Within PBEsol, ScHfCoZn (P4mm) (non-spin-polarized) is found to have a lattice parameter a of 3.171 angstrom, a cell parameter along the c axis of 6.494 angstrom, a crystal density of 8.841 g/cm3 and a mean nearest-neighbour distance of 2.717 angstrom.
Within r2SCAN, HgSnSe (P3m1) is found to have a heat of formation of -0.2 eV atom⁻¹.
Hf$_{2}$Ge (I4/mcm) ((110) plane strained biaxially by -0.8%) was studied in HISS+SOC, where its near-Fermi-level density of states (DOS, window half-width ≈ 0.2 eV) equals 0.325 states/eV per atom.
CoNi$_{3}$Sn$_{2}$ (P$\bar{3}$m1) ((0001) plane strained biaxially by -3.6%) was studied in PET-OMat-S (machine-learned potential), where its strain energy per atom equals 41.57 meV per atom and its half-trace of the in-plane stress tensor (compression negative) equals -12.98 GPa.
Within PET-OMat-S (machine-learned potential), Ba$_{3}$FeRuO$_{8}$ (R3m) is found to have an average volume per atom of 17 Å3/atom.
Within r2SCAN, WMoIrCu (Pmm2) (+1% uniaxial strain along [010]) is found to have a lattice parameter a of 2.724 angstrom, a b lattice parameter of 4.417 angstrom, a cell parameter along the c axis of 4.794 angstrom, a crystal density of 15.42 g/cm3, a mean nearest-neighbour distance of 2.698 angstrom and a shortest Mo–neighbor distance in the first coordination shell of 2.686 angstrom.
NbSn$_{2}$ (Fddd) was studied in PBEsol, where its heat of formation equals -0.2 eV atom⁻¹.
Within rMS-RPBEl, AlBN2 (P3m1) is found to have an average volume per atom of 8 Å3/atom.